Computed values

- LaYRh2B2N2 (P4mm): r2SCAN meta-GGA field gradient Vzz (Rh) 20.5 ×10²¹ V/m², field gradient's asymmetry (Rh) 0.06
- Cs2MnSiO4 (#36): r2SCAN+U mean Bader basin volume (Cs) 34.2 Å³, mean Bader basin volume (Mn) 12.4 Å³, mean Bader basin volume (Si) 2.9 Å³, mean Bader basin volume (O) 17.6 Å³
- LaTiSi (#129): r2SCAN meta-GGA states at the Fermi level per eV per atom of its element (La 5d) 0.51, states at the Fermi level per eV per atom of its element (La 4f) 0.055, states at the Fermi level per eV per atom of its element (Ti 3d) 0.69, states at the Fermi level per eV per atom of its element (Si 3p) 0.10
- calcium thioaluminate (#70): r2SCAN meta-GGA electron density of states mass 0.79 m_e, effective density of conduction states at 300 K 1.8e+19 per cm³, distance to the next conduction band 0.16 eV, hole mass 0.98 m_e, hole density of states mass 1.9 m_e, effective density of valence states at 300 K 6.3e+19 per cm³